Simulation summary

Hf2Ni2Ga (P4/mbm), (100) surface, 10.3 Å film by DFT (PBEsol) → surface energy 2.3 J/m2
Mg3PdAu (Cmcm), (110) surface, 9.0 Å film by DFT-LDA (remark: doubtful) → density of states within about 0.2 eV of the Fermi level 0.404 states/eV per atom